Calculated properties

HfN in Fm3̄m, Be impurity, chemical potentials bounded by the elemental phases or spontaneous vacancy formation, competing compounds not considered
functional: optB86b-vdW on r²SCAN geometries
remark: the same calculation in r2SCAN missed its lab check
equilibrium activation energy Q for diffusion via Hf vacancies in the Hf-rich limit, measured from its lowest-energy site: 5.86 eV
equilibrium activation energy for diffusion by the N vacancy mechanism, relative to its most stable site (Hf-rich limit): 3.73 eV
equilibrium activation energy for diffusion by the Hf vacancy mechanism, relative to its most stable site (N-rich limit): 3.18 eV
equilibrium activation energy Q for diffusion via N vacancies in the N-rich limit, measured from its lowest-energy site: 7.69 eV

amorphous SiO2 with 4.1 OH per nm², surface O atom (bonded to Si, and to V of the adsorbate; accepting an H bond from O; 0.6 Å below the adsorbate-free surface's top heavy atom; one of 2 alike) beside the adsorbed product of the step O-H* + O-VO(OiPr)2* → (O)2VO(OiPr)* + iPrOH (earlier: VO(OiPr)3 binds at O-H and loses OiPr as iPrOH), coverage 0.69 per nm²
functional: r²SCAN+rVV10
remark: one small patch, and a learned potential made the glass; the surface is metastable, as it has a lower form; the product may have lower forms
O–Si bond length: 1.64 Å
distance from surface O to the bonded V atom of the adsorbate: 1.82 Å
accepted H-bond length (H···acceptor, O donor): 1.79 Å

gaseous Zr(OMe), name: methoxozirconium
functional: G0W0@ωB97X-D3(BJ)//ωB97X-D3(BJ)
remark: not checked against measurements
vertical ionization energy from occupied level 1 (counted from the HOMO, degenerate levels as one): 5.9 eV
vertical ionization energy from occupied level 2 (counted from the HOMO, degenerate levels as one): 6.4 eV
vertical ionization energy from occupied level 3 (counted from the HOMO, degenerate levels as one): 6.8 eV
vertical ionization energy from occupied level 4 (counted from the HOMO, degenerate levels as one): 11.6 eV
vertical ionization energy from occupied level 5 (counted from the HOMO, degenerate levels as one): 15.8 eV
vertical ionization energy from occupied level 6 (counted from the HOMO, degenerate levels as one): 15.9 eV

hexagonal GaN, complex formed by a Ca-for-Ga substitution and a S-for-N substitution, ground-state structure at each charge state q
functional: HSE06
remark: not checked against measurements
formation energy relative to the unstrained crystal at -1.5% hydrostatic volume strain, defect charge 0: 421 meV
formation energy relative to the unstrained crystal at +1.5% hydrostatic volume strain, defect charge 0: -411 meV
change in defect formation energy at -2% biaxial strain in the (001) plane for charge state 0: 1071 meV
change in defect formation energy at +2% biaxial strain in the (001) plane for charge state 0: -1044 meV
E_form(ε = -1%) − E_form(ε = 0), uniaxial σ ∥ [100], q = 0, lowest-energy orientation: 176 meV
E_form(ε = +1%) − E_form(ε = 0), uniaxial σ ∥ [100], q = 0, lowest-energy orientation: -183 meV